Calculations on YAu2 (space group No. 139) with DFT-LDA yield a near-Fermi-level density of states (DOS, window half-width ≈ 0.2 eV) of 0.351 states/eV per atom, an average band velocity magnitude at EF of 6.711 10⁵ m/s, a Voigt–Reuss–Hill shear modulus of 45.95 GPa, a Young's modulus (Voigt–Reuss–Hill average) of 123.1 GPa, an elastic constant C11 of 155.0 GPa and an elastic constant C12 of 112.2 GPa.

With DFT (PBEsol), we obtain for WTi5N3 (space group P3m1) a near-Fermi-level density of states (DOS, window half-width ≈ 0.2 eV) of 0.660 states/eV per atom.

With optB88-vdW, we obtain for CoB (space group P-6m2) a near-Fermi-level density of states (DOS, window half-width ≈ 0.2 eV) of 0.442 states/eV per atom and an average band velocity magnitude at EF of 2.155 10⁵ m/s.

With optB88-vdW, we obtain for Hf2InN (space group P63/mmc) (+2% biaxial strain in the (11-20) plane) a near-Fermi-level density of states (DOS, window half-width ≈ 0.2 eV) of 0.370 states/eV per atom.

With HSE06 hybrid DFT, we obtain for CaMgAgY (space group No. 216) (+2.4% uniaxial strain along [110]) a near-Fermi-level density of states (DOS, window half-width ≈ 0.2 eV) of 0.640 states/eV per atom, an average band velocity magnitude at EF of 5.453 10⁵ m/s, an elastic strain energy of 2.723 meV per atom and a uniaxial stress σ (positive in tension) of 1.387 GPa.

With LAK, we obtain for NbMnRuIr (space group No. 216) a near-Fermi-level density of states (DOS, window half-width ≈ 0.2 eV) of 0.156 states/eV per atom, an average band velocity magnitude at EF of 5.224 10⁵ m/s, a spin polarization near the Fermi level of 3.23 % and a largest on-site spin moment of 3.976 μB.

With r2SCAN meta-GGA, we obtain for LaNi4Ge (space group No. 65) a near-Fermi-level density of states (DOS, window half-width ≈ 0.2 eV) of 0.633 states/eV per atom, a direction-averaged ωp of 3.934 eV and an orientationally averaged ρλ figure of merit of 11.53 10⁻¹⁶ Ω m².

Calculations on SrZnPt2Sn (space group I-4m2) with optB88-vdW yield a near-Fermi-level density of states (DOS, window half-width ≈ 0.2 eV) of 0.453 states/eV per atom.

With vdW-DF3-opt1, we obtain for TaRu3Ge2 (space group No. 123) a near-Fermi-level density of states (DOS, window half-width ≈ 0.2 eV) of 0.584 states/eV per atom.

With DFT-LDA, we obtain for LaMg2Zn2 (space group No. 139) a near-Fermi-level density of states (DOS, window half-width ≈ 0.2 eV) of 0.891 states/eV per atom.

Calculations on BaAgZn2Ga (space group Imm2) (at 1 GPa) with r2SCAN meta-GGA yield a near-Fermi-level density of states (DOS, window half-width ≈ 0.2 eV) of 0.420 states/eV per atom.

Calculations on LaAlSi (space group No. 187) (on the lattice of LaAlGe) with HISS yield a near-Fermi-level density of states (DOS, window half-width ≈ 0.2 eV) of 0.170 states/eV per atom.